First-principles data

| formula | case | functional | remark | log10 of the desorption rate constant in s⁻¹ (200 °C) | log10 of the desorption rate constant in s⁻¹ (300 °C) | log10 of the desorption rate constant in s⁻¹ (400 °C) |
|---|---|---|---|---|---|---|
| chd adsorbed on Mo(111) | chd: 1,3-cyclohexadiene | detailed balance with unit sticking on RPBE//rev-vdW-DF2 | the same calculation in rev-vdW-DF2 missed its lab check on binding energies | 7.7 | 9.5 | 10.7 |
| Al(N(CH3)2)2Cp adsorbed on Al-terminated Al3Ta(110) | - | detailed balance with unit sticking on optB88-vdW//rev-vdW-DF2 | the same calculation in rev-vdW-DF2 missed its lab check on binding energies | -10.7 | -5.2 | -1.3 |
| 1,3-cyclohexadiene molecule adsorbed on the (10-11) surface of ruthenium | chd: 1,3-cyclohexadiene | detailed balance with unit sticking on r²SCAN+rVV10//rev-vdW-DF2 | the same calculation in rev-vdW-DF2 missed its lab check on binding energies; some starts fell apart, so it may be short-lived | -15.7 | -9.7 | -5.5 |
| TiF3/C49-TiSi2(021) (Si-terminated, a < c < b) | - | detailed balance with unit sticking on optB88-vdW//rev-vdW-DF2 | the same calculation in rev-vdW-DF2 missed its lab check on binding energies; the surface itself rearranges | -6.6 | -2.4 | 0.6 |